First-principles data

| Crystal | Symmetry | System | Functional | Result |
|---|---|---|---|---|
| BaSrZr₃O₈ (barium strontium zirconium oxide) | Cm, monoclinic | - | MACE-MPA-0 (machine-learned potential) | lowest zone-centre optic mode frequency (negative when imaginary) 88.50 1/cm |
| SnB₂TiO₆ | R-3, rhombohedral | - | DFT (r2SCAN) | atomic volume 11.1 Å3/atom |
| Co-Pd compound Co₅Pd₂ | Immm, orthorhombic | alternating spin-up and spin-down (110) planes | GAM | net magnetization 0.00 μB per atom |
| BaAl₄O₇ (barium aluminum oxide) | C2/c, monoclinic | - | MACE-MPA-0 (machine-learned potential) | B0 95 GPa |
| Cr-Pt-Cu compound CrPt₆Cu | I4/mmm, tetragonal | - | DFT (r2SCAN) | DOS within ~0.4 eV of EF 0.985 states/eV per atom; spin polarisation in the vicinity of the Fermi level 11.52 %; highest spin magnetic moment among all atomic sites 2.943 μ_B |
| SnTeSe₄ | C2/m, monoclinic | - | mTASK | calculated band-gap energy 0.79 eV |
| C₁₂H₄N₂Se₂ | P-1, triclinic | constrained to the C₁₂H₄N₂S₂ lattice | r2SCAN+D3(BJ) | calculated Eg (direct) 0.392 eV |
| ordered Zn₀.₂Hg₀.₈Se₀.₄Te₀.₆ | I-4m2, tetragonal | - | SevenNet-l3i5 (machine-learned potential) | B0 39 GPa |